Simulation summary

orthorhombic intermetallic Y₂IrPtGa₄ in No. 38 was studied in r²SCAN, where its colour CIELAB (L*) equals 78, its colour CIELAB (a*) equals 0.00, its colour CIELAB (b*) equals 8 and its colour CIELAB (C*) equals 8. monoclinic intermetallic Ti₂Pd₂Zn₃ in No. 12 was studied in r²SCAN, where its colour CIELAB (L*) equals 78, its colour CIELAB (a*) equals 0.00, its colour CIELAB (b*) equals 11 and its colour CIELAB (C*) equals 11.